## Al2HfSr3O9 in P-3m1
LDA results
D(E) averaged from about 0.4 eV below to about 0.4 eV above E_F: 0.567 states/eV per atom

## InPdPtSc(110) in F-43m, 6.9 Å thick
r2SCAN results
vacuum work function: 4.19 eV

## Ag3MnSe4 in I-42m
PBEsol results
D(E) averaged from about 0.2 eV below to about 0.2 eV above E_F: 0.461 states/eV per atom
spin polarization P close to the Fermi level: 67.21 %
modulus of rigidity (Hill average): 6.39 GPa
VRH Young's modulus: 18.52 GPa
elastic stiffness c11: 72.55 GPa
elastic stiffness c12: 60.73 GPa

## CuRbCs4Sb2 in R-3m
r2SCAN results
unit-cell parameter a: 6.453 Å
c: 29.43 Å
density: 4.337 g/cm³
average nearest-neighbor distance ⟨d_NN⟩: 3.345 Å
separation of the closest pair of atoms: 2.494 Å

## In4PdY5(101) in P4/mmm, 13.8 Å thick
r2SCAN+D3(BJ) results
vacuum work function: 3.66 eV

## Ni2PtAgCu4 in Pmm2
EAM (force field) results
bulk modulus K: 109 GPa

## AlAuTi in I4mm
EAM (force field) results
remark: doubtful: it relaxed to a cell whose proportions differ from the given one's by over 8%; without LO-TO splitting
top zone-centre optical mode: 225 cm-1

## ZnLaSi(11-20) in P63/mmc, 8.3 Å thick
r2SCAN+rVV10 results
surface energy: 1.53 J m-2

## Ga2InSc3N6 in Amm2, neutral In-on-Sc antisite (site 3 of 3), 24-site supercell, all Δμ = 0 relative to the elemental phases
MACE-MPA-0 (machine-learned potential) results
formation energy: 4.32 eV

## Cr2WV in P4/mmm, Hf incorporated on the W sublattice, 1-in-8 replacement
HSE06 results
remark: doubtful: the average over energy may be far from the value at the Fermi level itself, and can even change the other way
D(E) averaged from about 0.4 eV below to about 0.4 eV above E_F: 0.540 states/eV per atom

## ZrS in P4/nmm, La substituting for Zr, 1 in 16
HSE06 results
D(E) averaged from about 0.4 eV below to about 0.4 eV above E_F: 0.455 states/eV per atom

## GeS2 in Pc, Br incorporated on the S sublattice (site 7 of 12), 1-in-24 replacement
PBEsol results
unit-cell parameter a: 6.782 Å
lattice parameter b: 22.94 Å
c: 6.829 Å
mean dopant–neighbour distance over the 2 closest atoms: 2.670 Å
volumetric strain based on volume per atom: 2.728 %

## In3S4 in I41/amd, Sn incorporated on the In sublattice (6-fold site), 1-in-12 replacement
PBEsol results
unit-cell parameter a: 7.838 Å
c: 10.90 Å
mean dopant–neighbour distance over the 6 closest atoms: 2.823 Å
volumetric strain based on volume per atom: 0.980 %

## FeHfB4 in Cmmm, neutral Fe-on-B antisite (site 1 of 3), 24 atoms/cell
r2SCAN+rVV10 results
D(E) averaged from about 0.4 eV below to about 0.4 eV above E_F: 0.390 states/eV per atom

## Y2GeSb in Cmcm, (001) surface, 4.1 Å film
LDA results
electron affinity χ: 3.49 eV

## TeSe(001) in P212121, 16.8 Å thick
HSE12s results
remark: doubtful: this k-mesh is coarse for a metal
electron affinity χ: 4.09 eV